Task: estimate the RPBE//rev-vdW-DF2 result for SiN(C(CH3)(NCH3))(CH3) adsorbed on NiSi(010) with mixed Ni/Si termination (lattice axes ordered b < a < c) (remark: the same calculation in rev-vdW-DF2 missed its lab check).
Answer: formation energy referenced to gas-phase CH4, NH3, SiH4 and H2 4.23 eV

Task: estimate the r2SCAN+rVV10//rev-vdW-DF2 result for CHOH adsorbed on Rh(211) precovered with 5.6 Cl per nm² (1.07 nm² cell) (remark: the same calculation in rev-vdW-DF2 missed its lab check on clean surfaces; the slab's lower magnetic state isn't used).
Answer: E_form (ref. CH4(g), H2O(g), H2(g)) 1.16 eV

Q: What does RPBE//rev-vdW-DF2 give for Si(CH3)3 adsorbed on Al/Cu-terminated η2-CuAl(001) (axes b < c < a) (remark: the same calculation in rev-vdW-DF2 missed its lab check)?
A: The E_form (ref. CH4(g), SiH4(g), H2(g)) is 1.09 eV.

Task: estimate the RPBE//rev-vdW-DF2 result for N(ads) on Pt(111) (remark: the same calculation in rev-vdW-DF2 missed its lab check).
Answer: ΔE_form (ref. NH3(g) and H2(g)) 1.45 eV

Q: What does HISS give for an O vacancy near the interface of amorphous Al2O3 on ZnO(11-20) (5.6 Å into the ZnO from interface 2, at a site bonded to 4 Zn, Fermi level at the VBM of ZnO, against O2 molecules) (remark: one site in one model; not checked against measurements)?
A: The formation energy, charge state +2 is -0.06 eV, the formation energy, charge state +1 is 2.44 eV and the formation energy, charge state 0 is 4.44 eV.

Task: estimate the rev-vdW-DF2 result for MoBr2 adsorbed on the Si-terminated Mo3Si(110) surface precovered with 17.7 Si atoms/nm² (simulation cell of 1.35 nm² in the surface plane) (remark: this method missed its lab check on clean surfaces; the surface itself rearranges; the search may have missed a lower arrangement of the layer).
Answer: formation energy w.r.t. Mo(s) + HBr(g) + H2(g) -2.44 eV and change in adsorption energy relative to the clean surface (positive = weaker binding) 0.04 eV

Task: estimate the rev-vdW-DF2 result for adsorbed SiHCl2 on Si-terminated CoSi2(111) carrying 9.0 pre-adsorbed Cl per nm² (simulation cell of 1.12 nm² in the surface plane) (remark: this method missed its lab check on clean surfaces; may include a further rebuilding of the surface).
Answer: E_form (ref. HCl(g), SiH4(g), H2(g)) -0.88 eV and change in adsorption energy relative to the clean surface (positive = weaker binding) 1.76 eV

Task: estimate the HISS result for Zn_Si point defect close to the interface of amorphous SiO2 on amorphous InGaZnO4 (5.3 Å into the amorphous SiO2 from interface 1, at a site bonded to 4 O, Fermi level at the VBM of amorphous InGaZnO4, against hcp Zn and Si) (remark: one site in one model; a hybrid's energy for a metal is a doubtful reference; not checked against measurements).
Answer: formation energy, charge state 0 9.25 eV, formation energy, charge state -1 12.51 eV and formation energy, charge state -2 15.41 eV